Calculated properties

Compound, Symmetry, Theory, Result
Mg4TiN4, P-1, r²SCAN, elastic constant C44 62.9 GPa; elastic constant C55 65.9 GPa; elastic constant C66 77.4 GPa; elastic constant C14 -1.1 GPa; elastic constant C15 -7.7 GPa; elastic constant C16 -20.3 GPa
Y2ScPdGa3Ge2, Amm2, r²SCAN, ε_2^inter(0.5 eV) 43; ε_2^inter(0.75 eV) 25; ε_2^inter(1 eV) 22; ε_2^inter(1.25 eV) 26; ε_2^inter(1.5 eV) 27; ε_2^inter(2 eV) 22